According to r²SCAN with HSE06 band edges, LaCu2 on AlN(0001) (remark: this method failed its lab check) has a Schottky barrier height for electrons of 2.49 eV and a Schottky barrier height for holes of 3.12 eV.
At the r²SCAN with HSE06 band edges level, a GdB2/diamond(001) Schottky junction (remark: this method failed its lab check; 4f levels left out) shows a Schottky barrier height for electrons of 4.07 eV and a Schottky barrier height for holes of 1.22 eV.
According to r²SCAN with HSE06 band edges, a PdTe2/CdZnTe2(110) Schottky junction (remark: this method failed its lab check) has a Schottky barrier height for electrons of 0.99 eV and a Schottky barrier height for holes of 0.49 eV.
According to DFT (r2SCAN), Pt in place of Ti at the interface of C54-TiSi2(311) on Si(111) (1.3×10¹⁴ per cm²) (remark: another sort of site lies lower; an idealized interface; this method failed its lab check) has a Schottky barrier height for electrons, φBn of 0.32 eV and a hole Schottky barrier height of 0.46 eV.